r²SCAN predicts that O on N's site in beta-Si3N4 in P63/m (on the N site with 3 Si neighbours at a mean 1.74 Å, net spin 1 μB at charge -2 and 0 μB at charge -3, in a metastable form at charge -3) (remark: it has rearranged away from the named sites; one charge is never the lowest (negative U); such values missed their lab check) has a relaxation energy in charge state -2, from the equilibrium geometry of charge state -3 of 1.09 eV, a dimensionless Huang–Rhys coupling constant S for the defect relaxing in charge state -2 from its charge -3 geometry of 21, an accepting-mode phonon energy ħΩ for charge state -2, along the -2/-3 configuration coordinate of 45 meV, a relaxation energy in charge state -3, from the equilibrium geometry of charge state -2 of 1.10 eV, a dimensionless Huang–Rhys coupling constant S for the defect relaxing in charge state -3 from its charge -2 geometry of 18 and an accepting-mode phonon energy ħΩ for charge state -3, along the -2/-3 configuration coordinate of 53 meV. binary-encounter-Bethe (BEB) theory on Hartree-Fock orbitals with an ωB97M-V threshold gives gaseous PtS2 (name: platinum disulfide) (remark: not checked against measurements; its ionization threshold is unsure; Hartree-Fock's electronic state may differ from DFT's; spin-contaminated) a Maxwellian electron-impact ionization rate coefficient at Te = 2 eV of 3.6e-16 m³/s, a Maxwellian electron-impact ionization rate coefficient at Te = 3 eV of 2.9e-15 m³/s, a Maxwellian electron-impact ionization rate coefficient at Te = 5 eV of 1.8e-14 m³/s and a Maxwellian electron-impact ionization rate coefficient at Te = 10 eV of 9e-14 m³/s. CCSD(T)//PBE0-D3(BJ) predicts that the gas-phase reaction SiBr(NMe2)3 → SiBr(NMe2)2 + NMe2 (remark: not checked against measurements) has a ΔH_diss(298 K) of the bond of 409.3 kJ/mol. a collision-limit estimate on PBE0-D3(BJ) gives the gas-phase reaction [ZnI2]2 → 2 ZnI2 (remark: not checked against measurements) an upper limit of log10 k∞ (k∞ in s⁻¹) at 200 °C of 7.3, an upper limit of log10 k∞ (k∞ in s⁻¹) at 300 °C of 8.9 and an upper limit of log10 k∞ (k∞ in s⁻¹) at 400 °C of 10.1. HSE06 on r2SCAN geometries gives a Zn atom (bonded to 4 O; to 5 O without the defect; 2.28 Å from the defect) at an O vacancy holding two H (charge +2; as one H on metal and a hydroxyl; the missing O was bonded to 3 In and 1 Zn; nearest metals Zn at 1.9 Å, In at 2.2 Å, In at 2.2 Å, In at 2.7 Å and Zn at 3.3 Å) in amorphous In-Zn-O with In:Zn = 1:1 (remark: such values missed their lab check; a learned potential made the glass; the structure isn't a minimum in HSE06) a ⁶⁷Zn NQCC (C_Q) of -18.8 MHz. r2SCAN with semicore states gives a Ga atom (bonded to 4 O at 1.83 to 1.86 Å) (the higher in coupling of 2 such) in amorphous Ga-Zn-O with Ga:Zn = 5:1 (quenched structure 2, no defects) (remark: such values missed their lab check; a learned potential made the glass) a ⁷¹Ga QCC (C_Q) of 29.7 MHz. GGA-PBEsol predicts that wz-Al0.75Sc0.25N with a cation-site Y concentration of 8.33% (Al32Sc12Y4N48 SQS (one configuration), (0001) film strained biaxially by +2%, homogeneous +P to -P or reverse switching through the layered hexagonal structure) (remark: not checked against measurements) has a switching barrier Eb of 120.4 meV per formula unit and an energy difference between the reversed and initial states at fixed dopant positions of 12.0 meV per formula unit. DD-r2SCAN gives Cu_Si in sinoite (Si2N2O) (most stable configuration of each charge state) (remark: not checked against measurements) a lowest of the three principal elastic dipole components, charge -3, Fermi level pinned to the VBM (positive = lattice dilation) of 10.6 eV, a middle eigenvalue of the elastic dipole tensor, charge state -3, EF at the valence band maximum (positive for lattice expansion) of 16.4 eV and a largest elastic dipole eigenvalue at charge -3, Fermi energy at the valence-band maximum (positive if the lattice expands) of 22.0 eV. optB88-vdW//rev-vdW-DF2 predicts that (CH3)2NNH2* + O* → CH3N(CH2)NH2* + OH* on W(110) (remark: the same calculation in rev-vdW-DF2 missed its lab check) has an activation barrier from reactants adsorbed at infinite separation of 1.48 eV. LDA on PBEsol geometries predicts that randomly distributed substitutional Cl on N sites in Mo2N (molybdenum nitride) in I4_1/amd, no. 141 (concentration 9% on the nitrogen sublattice, 3.1 per 100 sites overall) (remark: the perfect host distorts too; even the perfect host changes shape in PBEsol, so it may not keep this structure; not fully relaxed) has a N(EF) of 0.61 states/(eV atom). ωB97M-V//ωB97X-D3(BJ) gives the gas-phase dissociative electron attachment e⁻ + Si(iBu)Cl2 → Si(iBu)Cl⁻ + Cl (remark: not checked against measurements) a thermochemical reaction threshold ΔE(0 K) of 2.47 eV. RPBE on r2SCAN+rVV10 geometries gives a polar Pca2_1 Hf0.5Zr0.5O2(001) slab between the (110) faces of two tungsten electrodes shorted together (8 cation planes thick, ordered alloy, bcc W strained to fit the film, abrupt single-domain model, polarization counted from cubic fluorite, with 1/2 O removed for each outermost cation at its top interface, polarized toward the top interface) (remark: not checked against measurements) a normal component of the electric field within the film (negative if directed against the polarisation) of -2.5 MV/cm. ωB97M-V//ωB97X-D3(BJ) predicts that gaseous GaMe3(NMe3) (name: trimethyl(trimethylamine)gallium) has an energy change on structural relaxation of the cation after vertical ionization of -1.05 eV. r2SCAN+rVV10 gives a top Y atom (originally bonded to 5 O) carrying 3 Cl and 1 PMe3 (the surface has 3 H on its O atoms) on Y2O3 (bixbyite), (111) surface, no adsorbates (1.94 nm² surface cell) (remark: a state may be metastable) an atomic charge of Y from Bader analysis of 2.16 e, a Σq_Bader over the ligands of -2.39 e, an outward displacement Δz of the yttrium atom of 0.83 Å, a smallest bond length linking the yttrium atom to the surface of 2.15 Å and a number of bonds still linking the Y atom to the surface of 3. CCSD(T)//PBE0-D3(BJ) gives the gas-phase reaction ZrCl3(NHtBu) → ZrCl3(NH2) + Me2C=CH2 (remark: not checked against measurements) a Δ‡H at 298 K (one step) of 265.6 kJ/mol. ωB97M-V//ωB97X-D3(BJ) gives the gas-phase ion-pair formation e⁻ + GeH3(NEt2) → GeH3⁻ + NEt2⁺ (rearranged) + e⁻ (remark: not checked against measurements) a thermochemical reaction threshold ΔE(0 K) of 6.38 eV. LAK on r2SCAN geometries predicts that GaAs (F-43m) with Mg on 3.7% of the Ga sites (8.1×10²⁰ cm⁻³) (periodic array of neutral dopants, at the undoped r2SCAN lattice, no spin-orbit coupling) (remark: not checked against measurements) has an energy of the L valley above the CBM (undoped) of 0.272 eV and a change with doping in the height of the L valley above the conduction band edge of 0.017 eV. rev-vdW-DF2 gives Mo on S's site in free-standing monolayer MoS2 (2H) under 4% biaxial tension (remark: such values missed their lab check) a (+1/0) defect level above the top of the valence band of -0.30 eV, a (+1/0) defect level below the bottom of the conduction band of 1.20 eV, a vacuum-aligned ε(+1/0) of -6.24 eV, a (0/-1) defect level above the top of the valence band of 0.98 eV, a (0/-1) defect level below the bottom of the conduction band of -0.08 eV and a vacuum-aligned ε(0/-1) of -4.96 eV. ωB97M-V/SMD//B3LYP-D4 with no outer waters predicts that the aqueous conversion of [La(OH)(H2O)7]²⁺ (dodecahedral, singlet) to [La(OH)(H2O)5]²⁺ (octahedral, singlet) (water gained or lost referenced to the liquid) (remark: not checked against measurements) has a standard free energy change ΔG° at 25 °C of 10.3 kJ/mol. GGA-PBEsol gives Zn/Ta co-substituted wurtzite AlN with cation-site fractions of 4.17% Zn and 2.08% Ta (zero stress, single Al45Zn2TaN48 SQS, monodomain state) (remark: not checked against measurements) a piezoelectric coefficient e33 of 1.64 C/m², a piezoelectric coefficient e31 of -0.63 C/m², a piezoelectric coefficient e15 of -0.34 C/m² and an effective thin-film piezoelectric coefficient e31,f of -1.17 C/m². r²SCAN predicts that SrPd2P2 (strontium palladium phosphide) in I4/mmm, no. 139 (r2SCAN lattice parameters and atomic positions) has an average carrier speed at the Fermi level of 6.88 ×10⁵ m/s. HSE06 on r2SCAN geometries gives an In atom (bonded to 6 O at 2.11 to 2.28 Å) in amorphous In2O3 (defect-free, quenched sample 2) (remark: such values missed their lab check, which had only other elements; a learned potential made the glass) an indium-115 quadrupolar coupling C_Q of 123 MHz. ωB97M-V//r2SCAN+rVV10 gives the etch step (*Si)SiF3 + HF(g) → *SiH + SiF4(g) (HF breaking the last Si-Si back bond) on Si(111) covered by 1 ML H (one per top Si atom) (1.15 nm² surface cell) (remark: r2SCAN+rVV10 missed its lab check on barriers) an activation energy from the adsorbed state of 1.66 eV, a transition-state energy vs. reactants at infinite separation of 1.46 eV and an activation energy of the reverse reaction, measured from the adsorbed products of 2.80 eV. HSE gives the (H_i + Cl_C) complex in 4H-SiC (4H polytype, charge -1, spin 1/2, on the hexagonal site of C, about C1 symmetry, nucleus: C with 4 Si at 1.87 to 1.89 Å, 4.39 Å from the atom with the most spin) a principal ¹³C hyperfine coupling constant of smallest magnitude of 22.1 MHz, a ¹³C hyperfine principal value A2 (intermediate in magnitude) of 22.1 MHz, an A(¹³C) principal value (largest in magnitude) of 26.2 MHz and a core-polarization contribution to the ¹³C isotropic hyperfine coupling constant of -0.89 MHz. rev-vdW-DF2 predicts that the reaction MoOCl4(g) + 2 SiCl4(g) + 7 H2(g) → MoSi2(s) + 12 HCl(g) + H2O(g) (remark: this method missed its lab check, putting depositions too far uphill) has a ΔE_elec of reaction of 5.30 eV, a Gibbs free energy of reaction at 200 °C and 1 bar partial pressure of each gas of 3.11 eV, a Gibbs free energy of reaction at 300 °C and 1 bar partial pressure of each gas of 2.62 eV and a Gibbs free energy of reaction at 400 °C and 1 bar partial pressure of each gas of 2.13 eV. r2SCAN + T-matrix and Boltzmann transport predicts that Ni_B in BN in F-43m, no. 216 (neutral charge state, spin magnetic moment 3 μB) (remark: this method missed its lab check; leaves out scattering by the defect's spin or reorientation) has a 300 K lattice thermal conductivity at a defect density of 1E17 cm-3 of 811 W/mK, a lattice thermal conductivity at 300 K for a defect concentration of 1 × 10¹⁸ cm⁻³ of 784 W/mK, a phononic thermal conductivity at 300 K with 1 × 10¹⁹ defects per cubic centimetre of 660 W/mK, a κL at 300 K with 1 × 10²⁰ defects/cm³ of 362 W/mK and a lattice part of the thermal conductivity at 300 K with 1 × 10²¹ defects per cm³ of 118 W/mK. HSE06 ΔSCF on r2SCAN+rVV10 geometries gives an O atom (in C5H7O2; bonded to C, and to Zr of the surface; one of 2 alike) of reacted acetylacetone (enol) (split into C5H7O2 (on Zr) and H (on O)) on ZrO2(-111) (monoclinic, clean surface) (surface coverage 0.75 nm⁻²) (remark: not checked against measurements; other products may be lower) an O 1s core-electron binding energy (CEBE) shift referenced to O attached to C in an isolated Hacac molecule of -0.66 eV. HSE06 + Boltzmann transport with a constant mean free path predicts that ullmannite-type PdSbTe (r2SCAN lattice parameters and atomic positions) (remark: the same calculation in r2SCAN missed its lab check; the mean Hall coefficient's sign depends on the scattering that is assumed) has a normal Hall coefficient at 295 K (low field, negative for n-type conduction) of 1.05 ×10⁻¹⁰ m³/C. RPBE on rescaled r2SCAN geometries gives an unsupported 3.11-nm-thick nanosheet with (111) faces, made of Ir in Fm-3m, no. 225 ([1-21] transport, 14 ML slab, 300 K) (remark: not checked against measurements) a conductance per unit width in the ballistic limit (Fermi energy shifted by -0.2 eV) of 67.8 G₀/nm, a conductance per unit width in the ballistic limit (Fermi energy shifted by -0.1 eV) of 67.9 G₀/nm, a conductance per unit width in the ballistic limit (Fermi energy shifted by +0.1 eV) of 67.1 G₀/nm and a conductance per unit width in the ballistic limit (Fermi energy shifted by +0.2 eV) of 65.1 G₀/nm. r2SCAN+rVV10 gives N2H4 adsorbate on a clean CoSi2(111) substrate ending in a Si/Co/Si trilayer (molecular adsorption, coverage 0.91 nm⁻²) (remark: not checked against measurements) an adsorption energy E_ads (negative = exothermic) of -1.52 eV. r2SCAN ΔSCF predicts that interstitial Ir in monoclinic HfO2 in P21/c (charge -1, atom: Hf with 7 O at 2.05 to 2.37 Å and 1 Ir at 2.63 Å, 2.6 Å from the defect) (remark: such values missed their lab check, which had only other elements; the frozen core may make Hf's shifts 10 to 20% too large) has an initial-state Hf 4f binding-energy shift with respect to the pristine crystal of -0.44 eV. HSE predicts that a C vacancy near the interface of SiO2 on 4H-SiC(11-20) (4H-SiC region, 2.2 Å from interface no. 2, 4 Si in the site's first coordination shell) (remark: one site in one model; one charge is only metastable; the defect moves or rebonds away from this site; this method missed its lab check; includes rebonding) has a ΔQ (0/-2) of 14.6 amu^½ Å.